Computed values

Task: estimate the HSEsol result for Cd1 Mg2 Se2 Te1 in Cmc2₁ (remark: the crystal is unstable).
Answer: ΔE for loss of solid elemental Se 1.562 eV per Se atom

Q: What does DFT-r2SCAN give for chalcopyrite CuBSe2 in I-42d (remark: the crystal is unstable)?
A: The ΔE for loss of solid elemental Se is -0.13 eV per Se atom.